First-principles data

| Compound | Space group | Functional | Remark | ΔE_mix vs. Imma CaPbSn2Te4 and Imma CaPbSn2S4 [meV atom⁻¹] |
|---|---|---|---|---|
| CaPbSn2Te3S | C2/m | DFT-PBEsol | doubtful: the cell and its end members may not have kept one structure | 62.64 |